{"compound": "C22H8S6", "space_group": "P-1", "system": "at a pressure of 1 GPa", "method": "HISS", "theoretical direct band gap [eV]": 1.501, "hole eff. mass (directional harmonic avg.) [mₑ]": 2.281}
{"compound": "NaSnCl3", "space_group": "Pm", "method": "RS-DDH", "theoretical direct band gap [eV]": 5.529}
{"compound": "Pt8SeS7", "space_group": "P1", "system": "[010] axis strained uniaxially by -0.8%", "method": "DFT-PBEsol", "theoretical direct band gap [eV]": 0.223}
{"compound": "Cs2NaAsF6", "space_group": "Fm-3m", "method": "DFT-PBEsol", "theoretical direct band gap [eV]": 4.660}
{"compound": "Cs2CeI6", "space_group": "P-3m1", "method": "DFT-r2SCAN", "theoretical direct band gap [eV]": 0.879}
{"compound": "C20H8S2", "space_group": "P21/c", "system": "at 1.5 GPa", "method": "r²SCAN+D3(BJ)-ATM", "theoretical direct band gap [eV]": 1.952}
{"compound": "In3AlAs2Sb2", "space_group": "Amm2", "method": "DFT-HSE06", "theoretical direct band gap [eV]": 0.419}
{"compound": "Heusler NbRu2Al", "method": "DFT-HSE06", "remark": "doubtful", "theoretical direct band gap [eV]": 0.380}